[Meep, on PBEsol] rhombohedral LuTaC2 [R-3m], gap: HSE06: mask's difference in best focus between two pitches = 5.8 nm, contrast of the mask's dense lines = 97.6 %
[an index that was given by hand] hexagonal Hf2ZnN [P63/mmc], gap: HSE06 (remark: with an index that was given by hand): mask's difference in best focus between two pitches = 9.2 nm, thickness for an optical density of 3 at 193 nm = 70 nm, contrast of the mask's dense lines = 95.4 %, film's refractive index n at 193 nm = 1.33, film's extinction coefficient k at 193 nm = 1.57
[Meep, on r2SCAN] orthorhombic Th4ZnGa3 [Amm2], gap: HSE06: mask's difference in best focus between two pitches = 8.7 nm, contrast of the mask's dense lines = 93.2 %
[Meep, on r2SCAN] pyrite-type SiP2, gap: HSE06: mask's difference in best focus between two pitches = 11.0 nm, contrast of the mask's dense lines = 90.7 %
[Meep, on r2SCAN] rhombohedral Y2CH [R-3m], gap: HSE06: mask's difference in best focus between two pitches = 6.0 nm, contrast of the mask's dense lines = 99.0 %
[Meep, on r2SCAN] Sc4SiTe3 [P2/c], gap: HSE06: mask's difference in best focus between two pitches = 5.8 nm, contrast of the mask's dense lines = 96.5 %
[Meep, on r2SCAN] monoclinic TiNb2C3 [C2/m], gap: HSE06: mask's difference in best focus between two pitches = 5.9 nm, contrast of the mask's dense lines = 94.2 %
[an index that was given by hand] BaPd2As2 [I4/mmm], gap: HSE06 (remark: with an index that was given by hand): mask's difference in best focus between two pitches = 10.5 nm, thickness for an optical density of 3 at 193 nm = 65 nm, contrast of the mask's dense lines = 94.8 %, film's refractive index n at 193 nm = 1.26, film's extinction coefficient k at 193 nm = 1.70
[an index that was given by hand] hexagonal Mn5Ge3 [P63/mcm], gap: HSE06 (remark: with an index that was given by hand): mask's difference in best focus between two pitches = 9.4 nm, thickness for an optical density of 3 at 193 nm = 49 nm, contrast of the mask's dense lines = 93.5 %, film's refractive index n at 193 nm = 1.46, film's extinction coefficient k at 193 nm = 2.22
[Meep, on r2SCAN+rVV10] PtCdBi [F-43m], gap: HSE06: mask's difference in best focus between two pitches = 12.5 nm, contrast of the mask's dense lines = 92.9 %
[an index that was given by hand] orthorhombic ErFeIr [Imma], gap: HSE06 (remark: with an index that was given by hand): mask's difference in best focus between two pitches = 5.9 nm, thickness for an optical density of 3 at 193 nm = 54 nm, contrast of the mask's dense lines = 98.4 %, film's refractive index n at 193 nm = 2.46, film's extinction coefficient k at 193 nm = 1.90
[Meep, on r2SCAN] ZrIrSn [P-62m], gap: HSE06: mask's difference in best focus between two pitches = 7.5 nm, contrast of the mask's dense lines = 93.5 %
[an index that was given by hand] orthorhombic Fe2PdAl2B2 [Cmmm], gap: HSE06 (remark: with an index that was given by hand): mask's difference in best focus between two pitches = 12.8 nm, thickness for an optical density of 3 at 193 nm = 50 nm, contrast of the mask's dense lines = 92.3 %, film's refractive index n at 193 nm = 1.08, film's extinction coefficient k at 193 nm = 2.23
[Meep, on r2SCAN] trigonal In7Pb2 [P-31m], gap: HSE06: mask's difference in best focus between two pitches = 21.1 nm, contrast of the mask's dense lines = 95.9 %
[Meep, on r2SCAN] W3P [I-42m], gap: HSE06: mask's difference in best focus between two pitches = 5.7 nm, contrast of the mask's dense lines = 95.4 %
[Meep, on r2SCAN] cubic V6MnSi [Pm-3], gap: HSE06: mask's difference in best focus between two pitches = 11.5 nm, contrast of the mask's dense lines = 92.2 %
[Meep, on PBEsol] tetragonal Sc3MgAg4 [P4/mmm], gap: HSE06: mask's difference in best focus between two pitches = 10.1 nm, contrast of the mask's dense lines = 93.3 %
[Meep, on r2SCAN with the gap of HSE06] ZnMn2O4 [I41/amd], gap: HSE06: mask's difference in best focus between two pitches = 15.2 nm, contrast of the mask's dense lines = 99.7 %
[Meep, on r2SCAN] rock-salt ScBi [Fm-3m], gap: HSE06: mask's difference in best focus between two pitches = 10.0 nm, contrast of the mask's dense lines = 93.5 %
[Meep, on PBEsol] hexagonal Ti5Ga3O [P63/mcm], gap: HSE06: mask's difference in best focus between two pitches = 7.0 nm, contrast of the mask's dense lines = 93.3 %
[Meep, on r2SCAN] hexagonal Os [P63/mmc], gap: HSE06: mask's difference in best focus between two pitches = 12.2 nm, contrast of the mask's dense lines = 91.0 %
[Meep, on r2SCAN] cubic ScFeCo2 [Fm-3m], gap: HSE06: mask's difference in best focus between two pitches = 15.6 nm, contrast of the mask's dense lines = 92.6 %
[Meep, on r2SCAN+U with the gap of HSE06] CuV2O6 [P-1], gap: HSE06: mask's difference in best focus between two pitches = 11.4 nm, contrast of the mask's dense lines = 100 %
[Meep, on r2SCAN] hexagonal Y5Sn3 [P63/mcm], gap: HSE06: mask's difference in best focus between two pitches = 10.9 nm, contrast of the mask's dense lines = 92.6 %